* orthorhombic HgCs₂Ge₄ (Pmmn): DFT-HSE06 computed lowest direct bandgap 1.51 eV
* tetragonal AcNaO₂ (I4₁/amd): DFT-r2SCAN formation enthalpy -2.80 eV/atom
* cubic lithium auride (F4̄3m): DFT-PBE magnetic moment 0.00 μB/atom
* tetragonal AlCoB (P4/nmm): DFT-r2SCAN magnetic moment 0.00 μB/atom
* orthorhombic Dy₃O₄I (Cmcm): DFT-PBE density 7.77 g/cm3, decomposition energy ΔE_d (compound minus competing phases) 18 meV per atom
* tetragonal Ag₃Ba₂O₄Br₂ (I4/mmm): rev-vdW-DF2 magnetic moment 0.00 μB/atom
* rhombohedral rubidium hexafluoroarsenate (R3̄): DFT-PBE formation enthalpy -2.42 eV/atom
* TaTe2 (R3m): r2SCAN+rVV10 magnetic moment 0.11 μB/atom
* CaMn2O4 (Fdd2): DFT-r2SCAN largest atom-resolved magnetic moment 3.15 μB, saturation magnetization 0.00 T, energy of the lowest non-ferromagnetic order relative to the ferromagnetic state -85 meV per magnetic atom [measured: CaMn2O4 (orthorhombic, Pbcm): ordered moment = 3.6 μB (for Mn, 4.2 K)]
* monoclinic KScS₂O₈ (Cm): PBE0 average volume per atom 14.5 Å3/atom
* hexagonal KScC₂O₆ (P6̄): r2SCANh formation enthalpy -2.23 eV/atom
* tetragonal Mn₅Sr₅O₁₃ (P4/m): r2SCAN+U decomposition energy ΔE_d (compound minus competing phases) 6 meV per atom